Simulation summary

Co25Ni4 (I-43m), dilute Cd solute / r²SCAN / enthalpy of solution of Cd 0.41 eV / enthalpy of solution of Cd at saturation 0.41 eV / lattice volume change per dissolved cadmium atom 7.0 Å3
Mo3Si4 (I4/mmm), dilute Cd dopant / r²SCAN / enthalpy of solution of Cd 2.38 eV / enthalpy of solution of Cd at saturation 2.38 eV / lattice volume change per dissolved cadmium atom 7.4 Å3
TiNbC2 (R-3m), dilute Cd dopant / r²SCAN / enthalpy of solution of Cd 4.59 eV / enthalpy of solution of Cd at saturation 4.59 eV / lattice volume change per dissolved cadmium atom 4.2 Å3
Mo5C2 (C2/c), dilute Cd dopant / r²SCAN / enthalpy of solution of Cd 1.86 eV / enthalpy of solution of Cd at saturation 1.86 eV / lattice volume change per dissolved cadmium atom 4.6 Å3
Ta5B6 (Cmmm), dilute Cd dopant / r²SCAN / enthalpy of solution of Cd 3.16 eV / enthalpy of solution of Cd at saturation 3.16 eV / lattice volume change per dissolved cadmium atom 2.7 Å3
Nb5N6 (P63/mcm), dilute Cd solute / r²SCAN / enthalpy of solution of Cd 1.78 eV / enthalpy of solution of Cd at saturation 1.78 eV / lattice volume change per dissolved cadmium atom 4.0 Å3